Calculated properties

rutile SnO₂ in P4₂/mnm, Ni substitutional on Sn (Ni(Sn)), charge -2, spin 1, about D2h symmetry by r2SCAN on HSE06 geometries => total spin population on the Ni atoms 1.71 electrons, total spin population on the O atoms 0.27 electrons, total spin population on the Sn atoms 0.02 electrons
ZnO, Ni substitutional on Zn (Ni(Zn)), charge 0, spin 1, about Cs symmetry by PBEsol on HSE06 geometries => total spin population on the Ni atoms 1.67 electrons, total spin population on the O atoms 0.46 electrons, total spin population on the Zn atoms -0.13 electrons